DFT results

cobalt at a coherent Σ3 (111)[11̄0] twin boundary in face-centered cubic copper (sitting substitutionally on Cu positions, solute excess counted as 1.51 solute atoms per nm²) was studied in r²SCAN + Landauer transport (remark: this method missed its lab check on pure metals' clean boundaries; the solute hardly binds there; the solute's site lies off the boundary plane; the functionals differ widely on the added resistance; what a magnetic solute adds depends strongly on the functional; may not be converged), where its ΔγGB (specific resistance change from the clean GB) equals 0.0295 fΩ m², its area-specific resistance equals 0.0546 fΩ m², its average electron reflection coefficient equals 5.74 % and its areal Landauer conductance equals 1.052 ×10¹⁵ S/m².
the O-decorated (001) Σ5 twist GB in BCC Mo (interstitial segregant, 1.01 atoms/nm² of boundary) was studied in LAK + Landauer transport (remark: the same calculation in r2SCAN missed its lab check on pure metals' clean boundaries; may not be converged), where its ΔγGB (specific resistance change from the clean GB) equals 0.080 fΩ m², its area-specific resistance equals 1.27 fΩ m², its average electron reflection coefficient equals 60.2 % and its areal Landauer conductance equals 0.4754 ×10¹⁵ S/m².
Within LAK + Landauer transport, W at the symmetric tilt GB in hcp Ru with boundary plane (101̄2) and tilt axis [12̄10] (sitting substitutionally on Ru positions, solute excess counted as 1.46 solute atoms per nm²) (remark: the same calculation in r2SCAN missed its lab check on pure metals' clean boundaries; may not be converged) is found to have a ΔγGB (specific resistance change from the clean GB) of 0.004 fΩ m², an area-specific resistance of 0.554 fΩ m², an average electron reflection coefficient of 49.2 % and an areal Landauer conductance of 0.8884 ×10¹⁵ S/m².